Within BLYP, C2HfSi (space group R3m, no. 160) (remark: doubtful) is found to have a hole effective mass (harmonic mean over directions) of 1.334 mₑ.

Within PBE, CdBiS2Cl (space group Pnma) (-2% biaxial strain in the (100) plane) is found to have a hole effective mass (harmonic mean over directions) of 4.149 mₑ, an elastic strain energy of 3.495 meV/atom and an average in-plane normal stress (+ tensile, − compressive) of -1.142 GPa.

Cs2NbO6Ta (space group Pmm2, no. 25) was studied in WC (remark: doubtful), where its hole effective mass (harmonic mean over directions) equals 1.579 mₑ.

Ta3N5 (space group Imm2) was studied in LDA, where its hole effective mass (harmonic mean over directions) equals 0.484 mₑ.

Within GLLB-SC, Si4Sn (space group Cm, no. 8) (+0.5% isotropic strain within the (010) plane) is found to have a hole effective mass (harmonic mean over directions) of 0.204 mₑ.

Pb2SSeTe2Zn2 (space group P3m1, no. 156) was studied in PBEsol, where its hole effective mass (harmonic mean over directions) equals 0.489 mₑ.

Mo3Te8W (space group Imm2, no. 44) (pressurized to 6 GPa) was studied in r²SCAN, where its hole effective mass (harmonic mean over directions) equals 1.235 mₑ.

Within PBE, N4OSTi4 (space group Cm, no. 8) (remark: doubtful) is found to have a hole effective mass (harmonic mean over directions) of 3.285 mₑ.